First-principles data

Q: What does r²SCAN give for ScNiZn [No. 62]?
A: The real relative permittivity (n² − k²) at 633 nm is -3.6 and the imaginary part of the dielectric constant at a wavelength of 633 nm is 21.

Task: estimate the r²SCAN result for Ca2Ag3Sn4 [Fmmm].
Answer: real relative permittivity (n² − k²) at 633 nm -17 and imaginary part of the dielectric constant at a wavelength of 633 nm 21

Task: estimate the r²SCAN result for Pd4Pt2Ag [No. 166].
Answer: real relative permittivity (n² − k²) at 633 nm -16 and imaginary part of the dielectric constant at a wavelength of 633 nm 18

Task: estimate the r2SCAN+rVV10 result for NiTe [No. 166].
Answer: real relative permittivity (n² − k²) at 633 nm -11 and imaginary part of the dielectric constant at a wavelength of 633 nm 12

Task: estimate the r²SCAN result for Ti5Co2 [No. 15].
Answer: real relative permittivity (n² − k²) at 633 nm 5.0 and imaginary part of the dielectric constant at a wavelength of 633 nm 26

Q: What does r²SCAN give for Sc3Mg3Pt2Au [No. 189]?
A: The real relative permittivity (n² − k²) at 633 nm is -10 and the imaginary part of the dielectric constant at a wavelength of 633 nm is 22.

Task: estimate the r²SCAN result for ZrPtIn5 [No. 123].
Answer: real relative permittivity (n² − k²) at 633 nm 0.72 and imaginary part of the dielectric constant at a wavelength of 633 nm 21

Q: What does r²SCAN give for Hf8Co2Pt [No. 12]?
A: The real relative permittivity (n² − k²) at 633 nm is 2.6 and the imaginary part of the dielectric constant at a wavelength of 633 nm is 23.

Q: What does r²SCAN give for SrCaAgSi3 [No. 69]?
A: The real relative permittivity (n² − k²) at 633 nm is 12 and the imaginary part of the dielectric constant at a wavelength of 633 nm is 12.

Q: What does r²SCAN give for Mg3Ag3Zn2Ga [No. 189]?
A: The real relative permittivity (n² − k²) at 633 nm is -11 and the imaginary part of the dielectric constant at a wavelength of 633 nm is 25.

Task: estimate the r²SCAN result for YNb4N6 [Cmcm].
Answer: real relative permittivity (n² − k²) at 633 nm -2.7 and imaginary part of the dielectric constant at a wavelength of 633 nm 21

Q: What does r²SCAN give for CaLaPdSi3 [No. 69]?
A: The real relative permittivity (n² − k²) at 633 nm is 9.7 and the imaginary part of the dielectric constant at a wavelength of 633 nm is 18.

Task: estimate the r²SCAN result for Y4TaN5 [No. 79].
Answer: real relative permittivity (n² − k²) at 633 nm -1.1 and imaginary part of the dielectric constant at a wavelength of 633 nm 1.5

Q: What does r²SCAN give for Sc2Rh3Ir3 [No. 47]?
A: The real relative permittivity (n² − k²) at 633 nm is -22 and the imaginary part of the dielectric constant at a wavelength of 633 nm is 28.

Q: What does r²SCAN give for CuZnGa4 [No. 140]?
A: The real relative permittivity (n² − k²) at 633 nm is -33 and the imaginary part of the dielectric constant at a wavelength of 633 nm is 41.

Q: What does r²SCAN give for La2ZrAg [No. 123]?
A: The real relative permittivity (n² − k²) at 633 nm is -12 and the imaginary part of the dielectric constant at a wavelength of 633 nm is 19.

Task: estimate the r²SCAN result for CaRh3Ga2 [No. 191].
Answer: real relative permittivity (n² − k²) at 633 nm -7.7 and imaginary part of the dielectric constant at a wavelength of 633 nm 13

Task: estimate the r²SCAN result for ScZr2NiAu2Al3 [No. 38].
Answer: real relative permittivity (n² − k²) at 633 nm 1.9 and imaginary part of the dielectric constant at a wavelength of 633 nm 22

Task: estimate the r²SCAN result for Ta3B2As [No. 194].
Answer: real relative permittivity (n² − k²) at 633 nm 6.6 and imaginary part of the dielectric constant at a wavelength of 633 nm 22

Q: What does r²SCAN give for ZrIrPdGa [No. 216]?
A: The real relative permittivity (n² − k²) at 633 nm is 3.1 and the imaginary part of the dielectric constant at a wavelength of 633 nm is 15.

Q: What does r2SCAN+rVV10 give for Sr3YSe4 [No. 65]?
A: The real relative permittivity (n² − k²) at 633 nm is 2.4 and the imaginary part of the dielectric constant at a wavelength of 633 nm is 0.63.

Q: What does r²SCAN give for HfTaNb6 [No. 38]?
A: The real relative permittivity (n² − k²) at 633 nm is -6.6 and the imaginary part of the dielectric constant at a wavelength of 633 nm is 13.

Q: What does r²SCAN give for YScPd4Sn2 [R-3m]?
A: The real relative permittivity (n² − k²) at 633 nm is -4.2 and the imaginary part of the dielectric constant at a wavelength of 633 nm is 12.

Q: What does r²SCAN give for CaRhIr2Ga4 [No. 166]?
A: The real relative permittivity (n² − k²) at 633 nm is 3.6 and the imaginary part of the dielectric constant at a wavelength of 633 nm is 22.